At the r²SCAN+U and HSE06 level, monoclinic CaLa₂O₆V (P2₁/c) shows a static εr of 28.4. At the r²SCAN and r²SCAN+rVV10 level, GeSbSe (Pnna) shows a static εr of 13.4. At the r²SCAN+U and HSE06 level, orthorhombic CrS₄TiZn (Imma) shows a static εr of 11.7. At the r²SCAN+U and HSE06 level, tetragonal Ba₂O₆WY (P4₂/m) shows a static εr of 29.1. According to r²SCAN, orthorhombic BaO₆Ta₂ (Pbam) has a static εr of 41.9. When BaO6Ta2 (phase not stated) is measured, the static permittivity is 22 (film, sputtered). At the r²SCAN and r²SCAN+rVV10 level, δ-GaSe (P63mc) shows a static εr of 8.9. Experiment gives GaSe (phase not stated) a static permittivity of 10.6 (in the basal plane). According to r²SCAN, orthorhombic Ba₃O₇Ti₂ (Fmm2) has a static εr of 35.7. According to r²SCAN, triclinic Bi₄MgO₈ (P1̄) has a static εr of 46.6. At the r²SCAN level, titanite-type AlCaFO₄Si shows a static εr of 9.1. At the r²SCAN and r²SCAN+rVV10 level, monoclinic Ga₂S₃ (Cm) shows a static εr of 8.1. Experiment gives Ga2S3 (γ, F-43m) a static permittivity of 7.5 (298 K, infrared reflectivity). At the r²SCAN+U and HSE06 level, MgCrBO4 (Pnma) shows a static εr of 7.8. At the r²SCAN level, AgBiS2 (R-3m) shows a static εr of 88.3.